Simulation summary

CuGaGeS4 (I-4)
functional: DFT-HSE06
formation energy: -0.6 eV per atom

SrZr(BO3)2 (R-3, No. 148)
functional: BSE on r²SCAN
linear dichroism of the O K edge: 1.80 Mb
depth of the O K edge's first peak under the conduction band by the Bethe-Salpeter equation: 2.3 eV